Computed values

Task: estimate the DFT (r2SCAN) result for ordered Ga$_{0.2}$Al$_{0.8}$P [I$\bar{4}$, #82].
Answer: mean atomic volume 20.5 Å^3/atom

Q: What does DFT (PBEsol) give for RuNiGe2 [P4/mmm]?
A: The orientationally averaged ρλ figure of merit is 10.61 10⁻¹⁶ Ω m², the ρλ figure of merit for basal-plane transport is 9.625 10⁻¹⁶ Ω m², the ρ$_0$ × λ (∥ c) is 13.36 10⁻¹⁶ Ω m², the Poisson's ratio (Hill) is 0.388, the polycrystalline P-wave velocity is 5.130 km s⁻¹ and the v$_t$ (polycrystal) is 2.192 km s⁻¹.